Simulation summary

According to r2SCAN+rVV10, Rb2Pd3Se4 (Fddd, No. 70) has a shear modulus of 11 GPa and a Young's modulus of 29 GPa.
At the r2SCAN meta-GGA level, Fe2VSi (Fm-3m) shows a shear modulus of 131 GPa and a Young's modulus of 326 GPa.
According to r2SCAN meta-GGA, LiAl2SbO6 (R3, No. 146) has a shear modulus of 123.4 GPa and a Young's modulus of 303 GPa.
At the r2SCAN meta-GGA level, half-Heusler GdPdBi shows a shear modulus of 40 GPa and a Young's modulus of 104 GPa. When it is measured, the Young's modulus is 102 GPa (half-Heusler, polycrystal, spark plasma sintered, PEM).
At the DFT (PBE) level, ZrFeSi3 (Cmmm, No. 65) shows a shear modulus of 77 GPa and a Young's modulus of 196 GPa.
At the DFT (PBE) level, LaNi2B2 (I4/mmm) shows a shear modulus of 48 GPa and a Young's modulus of 127 GPa.
According to r2SCAN meta-GGA, RbPb2Br5 (I4/mcm, No. 140) has a shear modulus of 10 GPa and a Young's modulus of 24 GPa.
At the DFT (PBE) level, Ta2ReB6 (P-6m2) shows a shear modulus of 240 GPa and a Young's modulus of 567 GPa.
According to r2SCAN meta-GGA, 2H-LiNbS2 (P63/mmc) has a shear modulus of 62 GPa and a Young's modulus of 149 GPa.
At the r2SCAN+rVV10 level, CsF3 (R-3m, No. 166) shows a shear modulus of 10 GPa and a Young's modulus of 27 GPa.
At the DFT (PBE) level, CrNbN2 (P-6m2, No. 187) shows a shear modulus of 173 GPa and a Young's modulus of 427 GPa.
At the DFT (PBE) level, A15 V3Sb shows a shear modulus of 80 GPa and a Young's modulus of 207 GPa.
At the r2SCAN meta-GGA level, IrHg (P4/mmm, No. 123) shows a shear modulus of 39 GPa and a Young's modulus of 109 GPa.
According to r2SCAN meta-GGA, CrNi3B4 (Cmc2_1, No. 36) has a shear modulus of 135 GPa and a Young's modulus of 346 GPa.
At the r2SCAN meta-GGA level, KIrPtAs2 (I-4m2, No. 119) (no spin) shows a shear modulus of 33 GPa and a Young's modulus of 82 GPa.
At the DFT (PBE) level, Y2RuPtGa2 (Pmn2_1, No. 31) shows a shear modulus of 29.2 GPa and a Young's modulus of 81 GPa.